DFT results

1. amorphous phase of In-Ga-Zn-O with 10:1:1 cation stoichiometry, In atom (neighbours O at 2.13, 2.16, 2.19, 2.22 and 2.24 Å; H at 1.94 Å; nearest metal In at 3.18 Å; 1.94 Å from the defect) at an O vacancy holding two H (charge 0; as two H on metals; the missing O was bonded to 3 In and 1 Zn; nearest metals In at 2.1 Å, In at 2.2 Å, Zn at 2.3 Å, In at 3.1 Å and In at 3.2 Å): r²SCAN (remark: such values missed their lab check, which had only other elements; a learned potential made the glass; the sign means little, as η is near 1) ¹¹⁵In quadrupole coupling C_Q (eQV_zz/h) -117 MHz, η_Q 0.89
2. pristine Ir(111), O atom (bonded to 2 O, and to Ir of the surface) of intact adsorbed O3, surface coverage 0.98 nm⁻²: r2SCAN ΔSCF on r2SCAN+rVV10 geometries (remark: at best metastable, as a reacted form is lower) Fermi-referenced O 1s XPS binding energy calibrated to a single measured peak 532.77 eV